Simulation summary

| Crystal | Space group | Case | experiment | Functional | Remark | Result |
|---|---|---|---|---|---|---|
| beta-lanthanum disulfide | - | (100) surface, terminated by a half-occupied layer of S, with a half-occupied layer of S, LaS, LaS and S beneath, from the bulk band edges | - | DFT-r2SCAN | - | ionization energy 5.4 eV |
| Ca4InGe4 | C2/c | (30-1) surface, ending in Ca over Ge | - | DFT-r2SCAN | - | outer atoms move out from slab middle (Ca) -0.11 Å |
| Ga2AuCuO4 | P-6m2, no. 187 | Cu(Au) defect, at the chemical potential limit most favorable to the defect | - | r²SCAN with HSE06 band edges | Its formation energy is below zero at every Fermi level, so either the crystal takes up this defect in bulk, or a competing phase that would limit it isn't listed | formation energy with Fermi level in mid gap -0.66 eV |
| cesium potassium antimonide | Fm-3m, no. 225 | Fe(K) defect, at the chemical potential limit most favorable to the defect | - | r²SCAN+rVV10 with HSE06 band edges | - | formation energy with Fermi level at valence band top (charge +2) 1.84 eV; formation energy with Fermi level at valence band top (charge +1) 1.78 eV; formation energy with Fermi level at valence band top (charge 0) 2.84 eV; formation energy with Fermi level at valence band top (charge -1) 3.68 eV; formation energy with Fermi level at valence band top (charge -2) 5.73 eV; formation energy with Fermi level at valence band top (charge -3) 8.04 eV |
| WMoS4 | Cmm2 | Mo vacancy | - | r²SCAN+rVV10 with HSE06 band edges | further charges may be stable | zero phonon line (hole capture at charge -2) 0.89 eV; relaxation energy (hole capture at charge -2) 0.05 eV; emission peak if radiative (hole capture at charge -2) 0.84 eV; emission width at 300 K (hole capture at charge -2) 0.12 eV |
| SrCa3Br8 | R-3m | - | - | DFT-HSE06 | - | calculated layer band gap 6.40 eV |
| Ca2Se3O8 | P-1, no. 2 | Li(i) defect, at the chemical potential limit most favorable to the defect | - | r²SCAN with HSE06 band edges | further charges may be stable | formation energy with Fermi level at valence band top (charge +1) -1.26 eV; formation energy with Fermi level at valence band top (charge 0) 1.54 eV |
| monoclinic ZrO2 | P21/c | La on Zr's site next to Sr on Zr's site | - | PBE0 | the host may rearrange around La_Zr–Sr_Zr(0); the host may rearrange around Sr_Zr(0) | binding energy (positive if they attract) (La_Zr(0) + Sr_Zr(0) → La_Zr–Sr_Zr(0)) 0.81 eV |
| NbSe5 | Cmcm, no. 63 | - | - | r²SCAN+rVV10 | - | volume 25 Å³ per atom |
| WMo3Se4S4 | P3m1 | (0001) surface, ending in S over W, S and Se, from the bulk band edges | - | r²SCAN+rVV10 | - | electron affinity 4.7 eV |
| ordered zinc-blende Si0.5Ge0.5 | - | Ga(i) migration, charge state +1 | - | CCSD(T) embedded in RPA+ | The region's orbitals weren't clearly set apart from the rest in both structures, so the two regions may not be alike; The program warned of embedding_orbital_count_uncertain | migration barrier (in all three dimensions) 1.36 eV |
| beta-quartz silica | - | (11-20) surface, terminated by a half-occupied layer of Si, with 2 O beneath, from the bulk band edges | SiO2 (amorphous): ionisation energy = 9.4 eV | DFT-r2SCAN | - | ionization energy 8.3 eV |